Simulation summary

amorphous InGaZnO₄ with a low mass density of 5.24 g cm⁻³, O atom (bonded to 2 In and 1 Ga at 1.82 to 2.13 Å), sample 7, generated by quenching, no defect introduced by LAK on r2SCAN geometries (remark: such values missed their lab check; a learned potential made the glass) -> C_Q (e²qQ/h) of ¹⁷O 4.05 MHz